DFT results

According to HSE06+D3(BJ), NbMo$_{2}$Se$_{4}$Te$_{2}$ in P$\bar{6}$m2 (+0.8% strain applied along the [11$\bar{2}$0] axis) has a calculated band gap of 0.00 eV.

According to PET-OMat-S (machine-learned potential), GaPdMn$_{2}$N in P4/mmm (remark: not the ground state) has a formation energy of -0.22 eV/atom.

According to GFN1-xTB (tight binding), WS$_{3}$ in Pm$\bar{3}$m (+1% strain applied along the [111] axis) (remark: doubtful: the k-mesh, or the interpolation on it, may be too coarse) has an energy relative to the unstrained cell of 0.606 meV/atom and a uniaxial stress, positive in tension of 0.746 GPa.

According to GGA-PBEsol, Zr3NiGe2Si2 in Pmm2 (at 15 GPa) has a density of states within about 0.2 eV of the Fermi level of 0.380 states/eV per atom.

At the HSE level, AgAlS$_{2}$ in Pna2$_{1}$ (+1.5% strain applied along the [001] axis) shows a longest distance from Ag to its first shell of neighbours of 2.606 Å and a mean transverse strain of -0.469 %.

According to HSE, Ir$_{3}$Fe in Cmcm ((001) biaxial strain, ε$_{∥}$ = +2%, ε$_{⊥}$ = 0) has a calculated band gap of 0.00 eV.

According to r²SCAN, CdHgSTe in P3m1 (+1.5% biaxial strain parallel to (11$\bar{2}$0)) has a lattice constant a of 4.437 Å, a lattice constant c of 7.344 Å, a density of 6.368 g/cm³, a mean distance to the nearest neighbour of 2.650 Å, a shortest distance from Hg to its first shell of neighbours of 2.584 Å and a longest distance from Hg to its first shell of neighbours of 2.803 Å.

According to GGA-PBEsol, IrNi3Ag4 in R3m has a density of 11.84 g/cm³, a mean distance to the nearest neighbour of 2.600 Å, a lattice constant a of 2.707 Å, a lattice constant c of 53.00 Å and a mean distance from the Ir site to its 12 nearest neighbours of 2.778 Å.

According to r²SCAN, Ti$_{2}$CrCN$_{2}$ in Fmm2 (pressurized to 8 GPa) has a lattice constant a of 4.197 Å, a lattice constant b of 4.198 Å, a lattice constant c of 12.54 Å, a density of 5.645 g/cm³ and a mean distance to the nearest neighbour of 2.062 Å.

At the OFR2 level, FeMn$_{2}$TiO$_{6}$ in R3 shows a net magnetic moment of 0.60 μB/atom.

At the GGA-PBEsol level, CoPtO3 in Cmmm shows a formation energy of -0.72 eV/atom.

At the optB88-vdW level, Ta$_{3}$VCo$_{2}$ in Fmm2 (+1.5% strain applied along the [001] axis) shows a density of states within about 0.2 eV of the Fermi level of 0.921 states/eV per atom.